rev-vdW-DF2 predicts that SiCH₃ on Si/Ti-terminated Ti₅Si₃(0001) (remark: the program warned about an electronic state) has a minimum adsorbate–surface C–Ti distance of 2.62 Å, a minimum adsorbate–surface H–Ti distance of 2.14 Å, a minimum adsorbate–surface Si–Ti distance of 2.38 Å, a shortest bond from adsorbate Si to surface Si of 2.63 Å, a longest carbon-hydrogen bond length in the adsorbate of 1.13 Å and a C–Si bond length in the adsorbate of 1.91 Å.